Simulation summary

When gaseous Zn(dmae) (name: (2-dimethylaminoethoxo)zinc) is calculated with B2GP-PLYP-D3(BJ)//ωB97X-D3(BJ) (remark: not checked against measurements), the vertical IP is 6.90 eV, the E(neutral) − E(anion) with both at the neutral equilibrium geometry is 0.62 eV, the adiabatic electron affinity (rearranged anion) is 1.17 eV and the vertical photodetachment energy of the anion in its rearranged form is 2.04 eV.
When Al at the Ru(0001)/Ta-terminated WC-type TaN(0001) coincidence interface (Γ = 1/1.01 atoms/nm², 16:13 interface supercell, twisted by 13.9°, TaN lattice strained 2.2% and 2.2%) is calculated with GGA-PBEsol (remark: not checked against measurements; an idealized interface, with no sites tried inside the TaN), the solute binding energy at the most stable site relative to a substitutional site in bulk Ru, negative if bound is -0.31 eV.
We ran GGA-PBEsol on Hf-substituted wurtzite AlN (cation-site fraction 6.25%) with compensating cation vacancies (cation-site fraction 2.08%) ((0001) layer biaxially strained by -2%, one Al44Hf3N48 quasirandom cell, no configurational averaging) (remark: not checked against measurements) and found that its lattice parameter a is 3.084 angstrom and its lattice constant c is 5.070 angstrom.
We ran rev-vdW-DF2 on the transfer of SiCl3 from adsorbed cyclo[C(CH2CH3)(SiCl3)CHCHCHCH] to the Ni-terminated δ-Ni2Si(100) surface (axes b < a < c) to leave adsorbed ethylcyclopentadienyl (remark: this method missed its lab check; only an estimate, as no saddle converged) and found that its forward activation barrier from the adsorbed reactant is 1.69 eV and its transition-state level on the energy profile, with the gas-phase reactant as zero is -0.34 eV.